- Si(111), with one H on each top Si atom, band of the Si-H stretch of SiH bonded to three Si (4 modes per cell) at the reacting site before the step Si-H* + MoO2Cl2 → Si-MoO2Cl* + HCl, 1.2 nm² cell: PBEsol mean length of the stretching bonds 1.509 Å
- α-cristobalite SiO2(101) slab bearing 4.9 single silanols (≡Si-OH) per square nanometer of surface, band of the antisymmetric Si-O stretch of O bonded to two Si (one mode per cell) at the reacting site after the step O-H* + Si(nPr)Cl3 → O-Si(nPr)Cl2* + HCl, computational cell 1.6 nm² in area: PBEsol (remark: the product may have lower forms) mean length of the stretching bonds 1.630 Å